1. interstitial O atom in the vicinity of the a-Al2O3/a-InGaZnO4 interface, 1.5 Å into the amorphous InGaZnO4 from interface 2, bonded to 1 In + 2 O at charge +2, bonded to 1 Al + 1 Ga + 1 In + 1 Zn at charge -2: HSE06 (remark: one site in one model; the glass itself may hold the carrier; not converged with the cell's size; this method missed its lab check) Et − Ev (+2/+1), a-InGaZnO4 0.65 eV, (+2/+1) charge transition level below the CBM of amorphous InGaZnO4 1.98 eV, Et − Ev (+2/+1), a-Al2O3 0.53 eV, (+2/+1) charge transition level below the CBM of amorphous Al2O3 4.91 eV
2. clean wurtzite ZnO(10-10) surface, etch step SOCl2(g) → Cl (on 2 Zn) + SOCl (on 1 O and 1 Zn), with the surface's Zn-O formed, and Zn-O parted (SOCl2 breaking its S-Cl bond), 1.34 nm² surface cell: r2SCAN+rVV10 (remark: a lower product lies off this path) ΔZPE_rxn (separated reactants → product) 0.03 eV
3. free-standing Hf0.5Zr0.5O2 slab (parent phase: polar orthorhombic Pca21, orientation: (100), cation layers: 6), polar axis c, Hf and Zr in alternate planes, 1×2 cell, bare, doped with 1 Ta for Hf and 1 N for O per 51 Å² cell, dopants in the middle layers: r2SCAN+rVV10 (remark: not checked against measurements; the doped film is only metastable; its sign can depend on which middle layer the dopants took) doping-induced change in the work function difference between faces (initially higher vacuum-level face minus initially lower) -0.10 eV
4. the intermediate in the aqueous cleavage of the Si-O bond of Si(OSiH3)(CH3)2-OSiH3 (a cluster model of a low-k organosilicate) by F⁻ with NH4⁺, 3 further explicit waters, etchant at 1 mol/L, its parts already together, associative path; at this point: adduct: B3LYP-D4/C-PCM Si–O distance to the leaving group 1.793 Å, Si–F bond distance (new bond) 1.923 Å, ∠(new ligand–central atom–leaving group) 173 degrees
5. aqueous conversion of [Mg(C3H3O4)(H2O)4]⁺ (octahedral, singlet, ligand bound by 2 carboxyl O, protonated at carboxyl O) to [Mg(C3H3O4)(H2O)5]⁺ (octahedral, singlet, ligand bound by 1 carboxyl O, protonated at carboxyl O), balanced by liquid water; ligand, in any protonation state: malonate: LC-ωPBE-D3(BJ)/SMD//B3LYP-D4 with no outer waters (remark: not checked against measurements) standard Gibbs energy change (ΔG°, 25 °C) 7.8 kJ/mol
6. Sn at the (10-13)[1-210] symmetric tilt grain boundary of hcp Ru, solute concentration at the boundary of 1 atom/0.67 nm²: r²SCAN (remark: only its sign was checked against measurements; the host has moments that may be an artifact) Δ(2γ_int) per solute atom in the Rice-Wang model, solute at its most stable site on either fracture surface (negative = embrittling) -2.08 eV, areal change in separation energy caused by the solute, for the most favorable site on either fracture surface -0.50 J m-2
7. β-Si3N4(0001) with surface group densities of 6.0 nm⁻² for NH2 and 6.0 nm⁻² for NH, etch step (*N)Si(OH)3 + H2O(g) → *NH + Si(OH)4(g) (H2O breaking the last Si-N back bond, with a neighbouring group of the surface as the proton's relay; once the site has reacted with 2 H2O), 1.50 nm² surface cell: r2SCAN+rVV10 outward dipole difference per cell, μ_final − μ_initial, between the surfaces after and before the step, with any gaseous product desorbed 0.29 e Å
8. beta-gallium oxide, Be_Ga–V_O complex, charge 0, spin 1/2, on the Ga site with 4 O at a mean 1.84 Å and the O site with 3 Ga at a mean 1.91 Å, about Cs symmetry, nucleus: Ga with 4 O at 1.83 to 1.88 Å, 3.42 Å from the atom with the most spin: DD-PBE0 on HSE06 geometries (remark: this charge is never the stable one) nuclear quadrupole coupling constant (NQCC) of gallium-69 16.7 MHz, N↑ − N↓ in the atom's Voronoi cell 0.015 electrons
9. CHOH adsorbed on CO-precovered Ir(211) with 9.1 CO per nm², surface cell area 1.09 nm²: r2SCAN+rVV10//rev-vdW-DF2 (remark: the same calculation in rev-vdW-DF2 missed its lab check on clean surfaces) formation energy relative to CH4(g), H2O(g) and H2(g) 1.34 eV, coverage-induced change in adsorption energy from the clean surface (positive if weaker) 0.87 eV
10. O migration at Rh(111) (toward the bulk), weakest-bound of 3 O adatoms per supercell (5.3 atoms/nm²), from its preferred subsurface site in the top 2.15 Å to its preferred site 2.15 to 4.3 Å below the surface, others still adsorbed: RPBE on rescaled rev-vdW-DF2 geometries (remark: not checked against measurements; not the effective barrier, as the route passes a lower minimum that would trap the atom) energy of the saddle point relative to the starting site, without zero-point energy 2.28 eV
11. HfZrO4 (HZO) (#7), Y_Hf–H_i complex, polar orthorhombic phase, Hf and Zr in alternate (001) planes, charge -2, atom: Y with 7 O at 2.23 to 2.43 Å and 1 H at 2.38 Å, part of the defect: r2SCAN ΔSCF (remark: such values missed their lab check, which had only other elements) Y 3d BE shift referenced to the yttrium-on-hafnium defect with charge -1 0.11 eV, initial-state component of the Y 3d XPS chemical shift, referenced to yttrium substituting for hafnium in the -1 charge state 0.20 eV, core-hole screening contribution to the Y 3d binding-energy shift with respect to substitutional Y_Hf with charge -1 -0.09 eV
12. an extra Ir atom in amorphous Sc2O3, Fermi level at mid-gap: HSE06 on r2SCAN geometries (remark: not checked against measurements; a learned potential made the glass) most stable charge state 1 e
13. gas-phase dissociative electron attachment e⁻ + TiCpF2 → TiCpF⁻ + F: CCSD(T)//ωB97X-D3(BJ) (remark: not checked against measurements; a ground state's spin is unsure) 0 K thermochemical threshold energy 5.87 eV
14. surface step AlH(CH3)2* + RuF5* → AlH(CH3)2F* + RuF4* on the Al/Ru-terminated (110) face of RuAl: r2SCAN+rVV10//rev-vdW-DF2 (remark: this method puts whole depositions too far uphill; the energy of spin polarization is rev-vdW-DF2's; the slab's lower magnetic state isn't used) reaction energy with each species adsorbed separately -0.99 eV
15. oxygen vacancy with an added hydrogen atom near the interface of SiO2 deposited on the polar faces of GaN, 1.4 Å into amorphous SiO2 from interface 2 (N face, (000-1), of GaN): HSE06 (remark: one site in one model; one charge is only metastable; the passivant doesn't stay bonded at the defect; this method missed its lab check) E(+1/0) − EV, with EV of GaN 4.33 eV
16. an interstitial O2 molecule in amorphous In-Ga-Zn oxide (In:Ga:Zn = 4:2:3), at a site beside a void where it rests at charge 0 as a triplet O2 molecule, with O bonded to Zn at 2.32 Å, Zn at 2.37 Å, and O bonded to Zn at 2.23 Å, Fermi level at the conduction band minimum, against O2 gas: HSE06 (relaxed in HSE06) (remark: a learned potential made the glass; not checked against measurements, and a related check on crystals missed; without dispersion; one site in one model; includes a lasting rearrangement of the glass) energy of formation for charge state -1 0.67 eV